Formula & Space group & Functional & Shear modulus [GPa] & Young's modulus [GPa] \\
\hline
NiBi2 & C2/m & r2SCAN+rVV10 & 21 & 57 \\
MgAg3In3 & Ia-3d & r2SCAN & 11 & 32 \\
Rb3PaSe4 & Cmmm & r2SCAN+rVV10 & 15 & 38 \\
cesium uranate (Cs2UO4) & I4/mmm & r2SCAN & 24 & 62 \\